First-principles data

| Compound | Case | Method | Remark | Result |
|---|---|---|---|---|
| pseudomorphic Mo/Al(111) | - | rev-vdW-DF2 | the same calculation in r2SCAN+rVV10 missed its lab check on wetting | formation energy per atom of monolayer 1 relative to the unstrained bulk metal (negative = wetting) 1.03 eV; ΔE per atom for adding monolayer 2 from unstrained bulk metal 0.08 eV; ΔE per atom for adding monolayer 3 from unstrained bulk metal 0.34 eV; difference in surface energy between the 1 ML-covered and clean substrate, film atoms referenced to the bulk metal 2.34 J m-2; per-atom atomization energy of the first adsorbed monolayer, to free atoms and the bare substrate 5.73 eV; energy per atom to bury the first monolayer beneath the top substrate layer -1.07 eV |
| Ru at the Σ11 (332)[1-10] symmetric tilt grain boundary in bcc Mo | one solute atom per 0.93 nm² | GGA-PBEsol | the same calculation in r2SCAN missed its lab check | segregation energy at the preferred site with respect to the substitutional position in bulk Mo (negative = exothermic) -1.25 eV |